ferroelectric LiTaO3 (R3c); derived from the RPA on the volume (on r2SCAN's orbitals); density by the RPA 7.51 g/cm³; vs expt.: density = 7.456 g/cm³ (single crystal, congruent composition)
rhombohedral TiVC2 (R-3m); derived from the RPA on the volume (on r2SCAN's orbitals); density by the RPA 5.36 g/cm³